Within HSE06, CoGeIrO₆ (space group P-31c) is found to have a maximum magnitude of the atomic-sphere moment μ(Co) of 2.64 Bohr magnetons, a maximum magnitude of the atomic-sphere moment μ(Ir) of 1.10 Bohr magnetons and a maximum magnitude of the atomic-sphere moment μ(O) of 0.17 Bohr magnetons.
Cs₃Rb₂IrO₆ (space group C2/m) was studied in HSE06, where its maximum magnitude of the atomic-sphere moment μ(Ir) equals 0.80 Bohr magnetons and its maximum magnitude of the atomic-sphere moment μ(O) equals 0.23 Bohr magnetons.
Within HSE06, Cs₃CoCl₇ (space group P2₁/c) is found to have a maximum magnitude of the atomic-sphere moment μ(Co) of 1.50 Bohr magnetons.
CrCl₃·6H₂O (space group R-3c) was studied in HSE06, where its maximum magnitude of the atomic-sphere moment μ(Cr) equals 2.45 Bohr magnetons.
Li₄Cu₃O₆ (space group Cm) was studied in HSE06, where its maximum magnitude of the atomic-sphere moment μ(Cu) equals 0.72 Bohr magnetons.
ZnNiMnO(PO₄)₂ (space group Pnma) was studied in HSE06, where its maximum magnitude of the atomic-sphere moment μ(Mn) equals 2.36 Bohr magnetons and its maximum magnitude of the atomic-sphere moment μ(Ni) equals 1.69 Bohr magnetons.
K₂CuHgF₆ (space group I4/m) was studied in HSE06, where its maximum magnitude of the atomic-sphere moment μ(Cu) equals 0.81 Bohr magnetons.
Ba₃CaFe₂O₉ (space group P6₃/mmc) was studied in HSE06, where its maximum magnitude of the atomic-sphere moment μ(Fe) equals 2.56 Bohr magnetons.
CaNi₂O₃(O₂) (space group Pmmn) was studied in HSE06, where its maximum magnitude of the atomic-sphere moment μ(Ni) equals 0.86 Bohr magnetons.
Within HSE06, Rb₃Mo₂Cl₉ (space group P6₃/mmc) is found to have a maximum magnitude of the atomic-sphere moment μ(Mo) of 1.96 Bohr magnetons.
SrZnCo2F8 (space group P2/m) was studied in HSE06, where its maximum magnitude of the atomic-sphere moment μ(Co) equals 2.65 Bohr magnetons.
Within HSE06, Ta₃MoS₈ (space group Cm) is found to have a maximum magnitude of the atomic-sphere moment μ(Ta) of 0.37 Bohr magnetons and a maximum magnitude of the atomic-sphere moment μ(Mo) of 0.12 Bohr magnetons.